First-principles data

tetragonal Sr2MnTiO6 in P4/mmm; PBEsol; formation energy: -2.82 eV/atom
triclinic Al7IrW12O48 in P1; r2SCAN; formation energy: -2.49 eV/atom
cubic Y2Ac3Al3O12 in Ia-3d; r2SCAN; formation energy: -3.61 eV/atom
MgCu2-type BaPd2; r2SCAN; formation energy: -0.65 eV/atom
cubic Pd8B in Fm-3m; r2SCAN; formation energy: -0.13 eV/atom
Pb2UO5 in P21/c; HSE06+D3; formation energy: -2.16 eV/atom
NbReB2 in Amm2; r2SCAN; formation energy: -0.51 eV/atom
Ca4Ag7Co15Mn6O42 in P3; r2SCAN+U+rVV10; formation energy: -1.43 eV/atom
tetragonal Al4SnSb2Te in I-4; r2SCAN+rVV10; formation energy: -0.18 eV/atom
Sc5Pd4Pt5ZnSn4 in Imm2; r2SCAN; formation energy: -0.95 eV/atom
orthorhombic Pt4Si in Cmmm; LDA; formation energy: -0.44 eV/atom
paramontroseite VO2 in Pnma; r2SCAN+U; formation energy: -2.41 eV/atom; vs experimental value: VO2 (monoclinic, P21/c): formation enthalpy = -2.48 eV/atom (298 K)
TaWReC2N in Amm2; r2SCAN; formation energy: -0.43 eV/atom
orthorhombic OsPt2Sb2As2Te2 in Pbca; r2SCAN+rVV10; formation energy: -0.38 eV/atom
monoclinic Ni2Pt in P2/m; r2SCAN; formation energy: -0.09 eV/atom
rhombohedral ScMo2N3 in R32; r2SCAN; formation energy: -1.00 eV/atom